DFT results

GaAl2As3 (No. 9) by r2SCAN meta-GGA -> per-atom electron population of the occupied Ga(4s) states 1.1, occupied Ga 4s band center relative to the valence band maximum -6.72 eV, per-atom electron population of the occupied Ga(4p) states 1.8, per-atom electron population of the occupied Al(3p) states 1.7, per-atom electron population of the occupied As(4s) states 1.4, occupied As 4s band center relative to the valence band maximum -10.81 eV
La2ONAt (C2/m) by r2SCAN+rVV10 -> per-atom electron population of the occupied N(2p) states 3.9, occupied N 2p band center relative to the valence band maximum -0.79 eV, per-atom electron population of the occupied At(6p) states 5.3, occupied At 6p band center relative to the valence band maximum -2.65 eV
Sc6Pd5Al (No. 65) by r2SCAN meta-GGA -> per-atom electron population of the occupied Sc(3d) states 1.8, occupied Sc 3d band centre relative to EF -2.25 eV, per-atom electron population of the occupied Pd(4d) states 9.3, occupied Pd 4d band centre relative to EF -3.65 eV, per-atom electron population of the occupied Al(3p) states 2.7, occupied Al 3p band centre relative to EF -2.42 eV
TaNbMo14 (Cmmm) by r2SCAN meta-GGA -> per-atom electron population of the occupied Ta(5d) states 3.9, occupied Ta 5d band centre relative to EF -2.57 eV, per-atom electron population of the occupied Nb(4d) states 4.1, occupied Nb 4d band centre relative to EF -2.58 eV, per-atom electron population of the occupied Mo(4d) states 5.2, occupied Mo 4d band centre relative to EF -2.80 eV
LaZn2Ga2 (No. 139) by r2SCAN meta-GGA -> per-atom electron population of the occupied La(5d) states 2.5, occupied La 5d band centre relative to EF -2.20 eV, per-atom electron population of the occupied La(4f) states 0.2, occupied La 4f band centre relative to EF -1.59 eV, per-atom electron population of the occupied Zn(3d) states 9.9, occupied Zn 3d band centre relative to EF -7.54 eV
BiCuPdTe3 (No. 19) by r2SCAN+rVV10 -> per-atom electron population of the occupied Bi(6s) states 1.9, occupied Bi 6s band center relative to the valence band maximum -10.91 eV, per-atom electron population of the occupied Bi(6p) states 2.7, occupied Bi 6p band center relative to the valence band maximum -3.19 eV, per-atom electron population of the occupied Cu(3d) states 9.8, occupied Cu 3d band center relative to the valence band maximum -2.45 eV
KTaSe3 (P63mc) by r2SCAN+rVV10 -> per-atom electron population of the occupied K(3p) states 6.0, occupied K 3p band centre relative to EF -14.08 eV, per-atom electron population of the occupied Ta(5d) states 3.7, per-atom electron population of the occupied Se(4p) states 4.6, occupied Se 4p band centre relative to EF -2.68 eV
Sc5Rh6In (No. 71) by r2SCAN meta-GGA -> per-atom electron population of the occupied In(5p) states 2.3, occupied In 5p band centre relative to EF -3.49 eV